GGA-PBEsol run on tetragonal Fe₂Pt (001) [I4₁/amd, tetragonal], 16.9 Å thick layer finished: vacuum work function = 4.97 eV
HISS run on Pd3Ge [Pnma], (010) surface, 3.9 Å film (remark: doubtful: it includes the strain energy of another functional's geometry) finished: γ_surf = 1.51 J/m^2
LDA run on orthorhombic BaPdS₂ (110) [Cmcm, orthorhombic], 11.3 Å thick layer finished: E_vac − E_VBM = 3.63 eV
HISS run on tetragonal Ni₂P₂Sr [I4/mmm, tetragonal] finished: density of electronic states g(E) within roughly 0.2 eV on either side of the Fermi level = 0.425 states/eV per atom
r²SCAN run on tetragonal As₃CoIr₄La₂ [P4̄m2, tetragonal], neutral Ir vacancy defect (site 1 of 3), 30 atoms/cell finished: density of electronic states g(E) within roughly 0.4 eV on either side of the Fermi level = 0.445 states/eV per atom, spin polarisation in the vicinity of the Fermi level = -13.97 %, total magnetization of the cell = 7.613 μ_B, largest atomic spin magnetic moment = 2.158 μ_B
TASK run on Cu3Au-type Cu₃Pd finished: density of electronic states g(E) within roughly 0.4 eV on either side of the Fermi level = 0.320 states/eV per atom
GGA-PBEsol run on tetragonal nickel gallium oxide [I4₁/amd, tetragonal], Pb-on-Ga substitution, 1 of 8 replaced finished: a-axis lattice constant = 5.980 Å, unit cell dimension c = 8.402 Å, doped-site bond distance d_avg, averaged over the 6 nearest neighbours = 2.194 Å, ΔV/V (per-atom volumes) = 4.269 %
r²SCAN run on Co2Al3 [I4/mmm], Zn substituting for Co, 1 in 10 finished: substitutional energy = 1.64 eV
HSE06 run on orthorhombic HfPd₅Si [Cmmm, orthorhombic] finished: density of electronic states g(E) within roughly 0.4 eV on either side of the Fermi level = 0.198 states/eV per atom
MACE-MPA-0 (machine-learned potential) run on tetragonal BiSbU [P4/nmm, tetragonal], As-on-Bi substitution, 1 of 8 replaced finished: substitutional energy = -0.38 eV
GGA-PBEsol run on YScIr6B [F-43m] finished: density of electronic states g(E) within roughly 0.4 eV on either side of the Fermi level = 0.493 states/eV per atom, Voigt–Reuss–Hill shear modulus = 135.6 GPa, E_Hill = 346.3 GPa, maximum zone-centre phonon frequency ω_max of the modelled cell = 652.8 cm-1, formation energy referenced to the Fm3̄m phases of Sc₂Ir₆B and Y₂Ir₆B = 11.34 meV/atom, ν (Hill average) = 0.277
GGA-PBEsol run on monoclinic AgCu₂La₈ [C2/m, monoclinic] finished: density of electronic states g(E) within roughly 0.4 eV on either side of the Fermi level = 1.109 states/eV per atom
r2SCAN-L run on rhombohedral Al₄CoRhRu₂ (112̄0) [R3m, rhombohedral], 10.4 Å thick layer finished: density of electronic states g(E) within roughly 0.2 eV on either side of the Fermi level = 0.584 states/eV per atom
optB88-vdW run on tetragonal ordered HfSi₀.₅Ge₀.₅O₄ [I4̄m2, tetragonal] finished: directionally averaged hole effective mass (harmonic mean) = 2.598 m0
HSE12s run on cubic CrH₆K₃ (110) [Fm3̄m, cubic], 5.9 Å thick layer finished: magnetization M = 0.30 Bohr magnetons per atom
SCAN+rVV10 run on tetragonal Fe₄GaGePd₂Pt₂Si₂ [I4mm, tetragonal] (remark: doubtful: it includes the strain energy of another functional's geometry) finished: formation energy from the elements = -0.40 eV atom⁻¹